Calculations on ordered Cs0.75K0.25Au (Pm-3m, no. 221) with PBEsol yield a direction-averaged hole mass m_h (harmonic mean) of 0.423 mₑ, a Hill-averaged shear modulus G_H of 4.31 GPa, a Hill Young's modulus E_H of 11.39 GPa, a second-order elastic constant C11 of 26.74 GPa and a second-order elastic constant C12 of 2.54 GPa.
With PBEsol, we obtain for Zn3Mg3S2Te4 (P1, no. 1) (remark: doubtful) a direction-averaged hole mass m_h (harmonic mean) of 0.622 mₑ.
Calculations on Bi4P2S3 (P-3m1, no. 164) with LDA (remark: doubtful) yield a direction-averaged hole mass m_h (harmonic mean) of 0.268 mₑ.
Calculations on CdZn3RhSc (R3m, no. 160) with PBEsol yield a direction-averaged hole mass m_h (harmonic mean) of 0.149 mₑ, a Hill-averaged shear modulus G_H of 70.76 GPa, a Hill Young's modulus E_H of 177.4 GPa, a Γ-point frequency of the computational cell's topmost phonon branch of 330.3 1/cm, a ν_H of 0.254 and an aggregate compressional wave velocity V_P of 5.097 km/s.
Calculations on SrCsAs (P4/nmm, no. 129) with PBEsol yield a direction-averaged hole mass m_h (harmonic mean) of 0.919 mₑ, a Hill-averaged shear modulus G_H of 8.34 GPa, a Hill Young's modulus E_H of 21.79 GPa, a second-order elastic constant C11 of 36.19 GPa and a second-order elastic constant C12 of 5.58 GPa.
Calculations on MgHgBeSe3 (Imm2, no. 44) with r²SCAN+rVV10 yield a direction-averaged hole mass m_h (harmonic mean) of 0.351 mₑ.
With r²SCAN+D3(BJ), we obtain for Ba3SiSe5 (I4/mcm) a direction-averaged hole mass m_h (harmonic mean) of 0.554 mₑ.
Calculations on NiBa3O4 (I4/mmm, no. 139) with r²SCAN+rVV10 (remark: doubtful) yield a direction-averaged hole mass m_h (harmonic mean) of 2.873 mₑ.